Li3AsS3Te (R3m, No. 160) / DFT-PBEsol / effective mass of electrons 0.66 m₀
ScNiO3 (R-3c, No. 167) / TM / mean density of states in a window of roughly ±0.2 eV centred on EF 0.124 states/eV per atom / spin polarization around the Fermi energy 96.72 % / largest on-site spin moment 0.876 Bohr magnetons
ZrMnPd6 (P4/mmm, No. 123) / DFT-r2SCAN / second-order elastic constant C13 145.8 GPa / second-order elastic constant C33 226.4 GPa / second-order elastic constant C44 96.97 GPa / largest on-site spin moment 4.335 Bohr magnetons / ν (Hill average) 0.329 / vL (polycrystal) 4.968 km/s
GeSe2 (I-42d), at 2 GPa / DFT-r2SCAN / effective mass of electrons 0.50 m₀
InGa4P3Bi2 (R3m, No. 160) / DFT-r2SCAN / mean atomic volume 25.8 Å³/atom
SrPdSb3 (I4mm) / DFT-HSE06 / calculated bandgap energy 0.00 eV
Ir7In (Fm-3m, No. 225) / DFT (LDA) (remark: doubtful) / mean density of states in a window of roughly ±0.2 eV centred on EF 0.781 states/eV per atom
Fe2NiAl3 (P4/mmm, No. 123), fixed Fe2IrAl3 cell / DFT-r2SCAN / magnetic moment 0.64 μ_B/atom
Sr3Cu2Zn2As4 (P-3m1, No. 164) / SevenNet-l3i5 (machine-learned potential) (remark: without LO-TO splitting) / maximum zone-center phonon frequency (no LO-TO splitting) 168 cm⁻¹
FeS (P63/mmc), on the lattice of VS / vdW-DF2 / calculated bandgap energy 0.00 eV [observed: FeS (P-62c): band gap 0.1 eV (p-type)]
PbSrSc4O8 (P-31m) / SCAN+rVV10 / ΔHf -3.15 eV/atom
Cs2BaCd2Te4 (C2/m, No. 12) / TASK (remark: doubtful) / direction-averaged hole mass mh (harmonic mean) 0.913 m₀
HfZr7C4As (R3m) / DFT-PBEsol / B0 131 GPa
KV2S2O (P4/mmm, No. 123), biaxial ε∥ = +1.6%, (001) plane / DFT-PBEsol / lattice parameter along the a axis 3.928 Å / lattice parameter c 6.832 Å / crystallographic density Dx 3.483 g cm⁻³ / mean nearest-neighbour (NN) spacing 2.374 Å / shortest K–neighbor distance in the first coordination shell 3.347 Å / longest K bond length in the first coordination shell 3.940 Å
Hf2SnGeO8 (I-4m2, No. 119), [110]–[001] shear strain: +2.25% / DFT-HSE06 / calculated bandgap energy 4.98 eV
Sc2RuCu (Fm-3m, No. 225) / HISS / mean atomic volume 16.6 Å³/atom